Calculated properties

At the DFT (PBEsol) level, trigonal Al6AsN5 (space group P31m) shows a longitudinal sound speed in the polycrystalline material of 9.055 km/s, a polycrystalline transverse sound velocity of 5.126 km/s and a θD^el of 742.5 K.